DFT results

Crystal & Space group & Method & Result \\
\hline
La2NiGe3 & Fmmm & r²SCAN & La 5d orbital occupancy per atom 2.1; La 5d-band center vs. E$_F$ (occupied states) -2.30 eV; La 4f orbital occupancy per atom 0.2; La 4f-band center vs. E$_F$ (occupied states) -1.71 eV; Ni 3d orbital occupancy per atom 8.9; Ni 3d-band center vs. E$_F$ (occupied states) -1.79 eV \\
LuV6Sn6 & P6/mmm & r²SCAN & resistivity–mean free path product along the worst axis 47.2 ×10⁻¹⁶ Ω m² \\
CH$_8$BLiN$_2$O & C2/c & r2SCAN+rVV10 & ΔE(VB1–VB2) 0.00 eV \\
Pd3P2Se6S2 & P-3m1 & r2SCAN+rVV10 & shortest P–S distance 1.92 Å; shortest P–Se distance 2.28 Å; shortest Pd–Se distance 2.46 Å \\